DFT results

[r²SCAN] Sc4IrPt2Zn (space group #166): heat of formation = -1.07 eV per atom
[PBEsol] Zr4AgC2Bi (space group #187): heat of formation = -0.62 eV per atom
[r2SCAN+SOC] B2AsSb (space group #160): heat of formation = 0.17 eV per atom
[HSE06] ordered CdS0.75Te0.25 (space group #65) (remark: doubtful: it includes the strain energy of another functional's geometry): heat of formation = -0.49 eV per atom
[HSE06] Al3NAs2 (space group P3m1) (remark: doubtful: it includes the strain energy of another functional's geometry): heat of formation = -0.52 eV per atom
[vdW-DF3-opt2] Ba4TeSI2 (space group #2) (remark: doubtful: it includes the strain energy of another functional's geometry): heat of formation = -1.85 eV per atom
[PBEsol] KLiMnCl6 (space group #149): heat of formation = -1.39 eV per atom
[r²SCAN] Nb2Ni7 (space group #12): heat of formation = -0.25 eV per atom
[SevenNet-l3i5 (machine-learned potential)] LaCuO3 (space group R-3c): heat of formation = -2.01 eV per atom
[PBEsol] Co5Ga (space group #65), FM state: heat of formation = -0.07 eV per atom
[LAK] NaCu3S2 (space group #166) (remark: doubtful: it includes the strain energy of another functional's geometry): heat of formation = -0.41 eV per atom
[r²SCAN] NaAu3MnTe4 (space group #215): heat of formation = -0.27 eV per atom
[SCAN+rVV10] Mg2ZrAu2Ga2 (space group #166): heat of formation = -0.69 eV per atom
[PBEsol] Cd3InTa2Pd18 (space group #107): heat of formation = -0.42 eV per atom
[r²SCAN] Tm2PdPtBi2 (space group P-4m2): heat of formation = -1.02 eV per atom
[RPA@r2SCAN] V3Mo3Sb2 (space group #155): heat of formation = -0.19 eV per atom
[RPA@r2SCAN] gold monosulfide (AuS) (space group #225): heat of formation = 0.22 eV per atom
[PBEsol] ordered MgSe0.125Te0.875 (space group #160): heat of formation = -0.86 eV per atom
[SevenNet-l3i5 (machine-learned potential)] lead hafnate (PbHfO3) (space group #87): heat of formation = -2.52 eV per atom
[PBEsol] K2SrPbSn2O7 (space group #143): heat of formation = -1.66 eV per atom
[RPA@r2SCAN] Y3Pd2Cd (space group P4/mmm): heat of formation = -0.73 eV per atom
[r²SCAN] ZnSnS3 (space group #148): heat of formation = -0.62 eV per atom
[r2SCAN+rVV10] Ir3AgCu2 (space group #156) (remark: doubtful: it includes the strain energy of another functional's geometry): heat of formation = 0.16 eV per atom
[HSE06] Y3Pt2Au3 (space group #189) (remark: doubtful: it includes the strain energy of another functional's geometry): heat of formation = -1.10 eV per atom